Calculated properties

sodium bismuth sulfide (NaBiS2) in Fdd2, orthorhombic, (0 1 0) facet, 8.7-Å-thick slab; PBE; E_vac − E_CBM 3.90 eV
RhCo in Amm2, orthorhombic; MACE-MPA-0 (machine-learned potential); lowest Γ-point phonon frequency excluding acoustic modes (imaginary reported as negative) 128.4 cm^-1
Ti5NiBPb2 in Amm2; PBEsol; mass density 8.171 g/cc; ⟨d_NN⟩ 2.450 Å; unit-cell edge length a 3.435 Å; cell parameter along the b axis 12.03 Å; cell length c 7.112 Å; mean interatomic distance between lead and its 9 nearest neighbouring atoms 2.860 Å
PtCu6 in C2/m, monoclinic; PBE (remark: without LO-TO splitting); highest phonon wavenumber at q = 0 (without LO–TO splitting) 245 cm^-1